Computed values

When the aqueous reaction H2O2 + H12OSi6 (SMILES O[SiH]1[SiH2][SiH2][SiH2][SiH2][SiH2]1) → H2O + H12O2Si6 (SMILES O[SiH]1O[SiH2][SiH2][SiH2][SiH2][SiH2]1) (purely implicit solvation in pure water, undissociated molecules at 1 M) is calculated with DLPNO-CCSD(T)/CBS//B3LYP-D4 plus ωB97M-V/SMD solvation (remark: checked against only a few measurements), the reaction free energy at 25 °C is -521.2 kJ/mol.
When the aqueous-phase reaction of H3PO4 with Ge(OH)(GeH3)2(OGeH3) to form P(O)(OH)2(OGe(OH)(GeH3)2) and GeH3(OH) (purely implicit solvation in pure water, undissociated molecules at 1 M) is calculated with ωB97M-V/C-PCM//B3LYP-D4 (remark: checked against only a few measurements), the reaction free energy at 25 °C is -11.2 kJ/mol.
We ran ωB97M-V/SMD//B3LYP-D4 on the aqueous reaction Si(OH)3(OCH3) + H3PO4 → CH3OH + Si(OH)3(OP(O)(OH)2) (undissociated molecules at 1 mol/L in pure water, no explicit solvent) (remark: checked against only a few measurements) and found that its reaction free energy at 25 °C is -1.9 kJ/mol and its reaction energy (electronic, no ZPE or thermal corrections) is -9.9 kJ/mol.
We ran r2SCAN-D4/SMD//B3LYP-D4 on the aqueous reaction NH3 + Ta(O)(OH)2(OTa(O)(OH)2) → Ta(O)(OH)2(NH2) + Ta(O)(OH)3 (undissociated molecules at 1 mol/L in pure water, no explicit solvent) (remark: checked against only a few measurements) and found that its reaction free energy at 25 °C is 59.9 kJ/mol.
We ran PBE0-D3(BJ)/SMD//B3LYP-D4 on HCl + Ge(OH)(OGeOH) → GeCl(OH) + Ge(OH)2 (in water) (purely implicit solvation in pure water, undissociated molecules at 1 M) (remark: checked against only a few measurements) and found that its reaction free energy at 25 °C is -48.7 kJ/mol.
We ran LC-ωPBE-D3(BJ)/SMD//B3LYP-D4 on the reaction of Si(OH)3(Si(GeH3)3) with H2O in water to yield Si(OH)4 and SiH(GeH3)3 (purely implicit solvation in pure water, undissociated molecules at 1 M) (remark: checked against only a few measurements) and found that its reaction free energy at 25 °C is -98.8 kJ/mol.
We ran LC-ωPBE-D3(BJ)/SMD//B3LYP-D4 on the aqueous-phase reaction of Si(OCH3)(OSiH3)3 with H3PO4 to form Si(OCH3)(OSiH3)2(OP(O)(OH)2) and SiH3(OH) (purely implicit solvation in pure water, undissociated molecules at 1 M) (remark: checked against only a few measurements) and found that its reaction free energy at 25 °C is 5.6 kJ/mol.
We ran r2SCAN-D4/SMD//B3LYP-D4 on the aqueous reaction H3PO4 + H8O13Si8 (SMILES O[Si]12O[SiH]3O[SiH]4O[SiH]5O[SiH](O3)O[SiH](O[SiH](O5)O[SiH](O4)O1)O2) → H2O + H9O16PSi8 (SMILES O=P(O)(O)O[Si]12O[SiH]3O[SiH]4O[SiH]5O[SiH](O3)O[SiH](O[SiH](O5)O[SiH](O4)O1)O2) (undissociated molecules at 1 mol/L in pure water, no explicit solvent) (remark: checked against only a few measurements) and found that its reaction free energy at 25 °C is 16.7 kJ/mol.
We ran DLPNO-CCSD(T)/CBS//B3LYP-D4 plus ωB97M-V/SMD solvation on the aqueous reaction B(NH2)2(NHB(OH)(NH2)) + H3PO4 → B(NH2)3 + P(O)(OH)2(OB(OH)(NH2)) (undissociated molecules at 1 mol/L in pure water, no explicit solvent) (remark: checked against only a few measurements) and found that its reaction free energy at 25 °C is -26.2 kJ/mol.
We ran ωB97M-V/SMD//B3LYP-D4 on H2O2 + Ge(OH)3(NHGeF3) → GeF3(OOH) + Ge(OH)3(NH2) (in water) (purely implicit solvation in pure water, undissociated molecules at 1 M) (remark: checked against only a few measurements) and found that its reaction free energy at 25 °C is 29.6 kJ/mol and its reaction energy (electronic, no ZPE or thermal corrections) is 33.6 kJ/mol.
When the solution-phase process SiF3(Si(GeH3)3) + H2O → SiF3(OH) + SiH(GeH3)3 (solvent: water) (purely implicit solvation in pure water, undissociated molecules at 1 M) is calculated with LC-ωPBE-D3(BJ)/SMD//B3LYP-D4 (remark: checked against only a few measurements), the reaction free energy at 25 °C is -88.1 kJ/mol.
We ran DLPNO-CCSD(T)/CBS//B3LYP-D4 plus ωB97M-V/SMD solvation on H2O2 + Hf(OH)3(OHfF3) → HfF3(OOH) + Hf(OH)4 (in water) (purely implicit solvation in pure water, undissociated molecules at 1 M) (remark: checked against only a few measurements) and found that its reaction free energy at 25 °C is 11.1 kJ/mol.